First-principles data

Formula, Space group, System, Theory, Remark, Result
WTi₂, "I4/mmm, #139", "(110) face, 13.5 Å slab", hybrid DFT (HSE06), doubtful: it includes the strain energy of another functional's geometry, surface energy per unit area 2.28 J/m^2
Pd₂Pt₅Nb, "I4/mmm, #139", -, optB86b-vdW, -, density of states N(E) averaged over approximately EF ± 0.4 eV 0.883 states/eV per atom
Pd₃La₃Ge, -, "(010)-cut slab, thickness t ≈ 9 Å (ordered-cell indices), Lu substitution at the outermost La sites", DFT-PBEsol, -, density of states N(E) averaged over approximately EF ± 0.2 eV 0.712 states/eV per atom
NbZr₄C₄, "I4/m, #87", "(001) face, 9.3 Å slab", DFT-PBEsol, -, density of states N(E) averaged over approximately EF ± 0.2 eV 0.417 states/eV per atom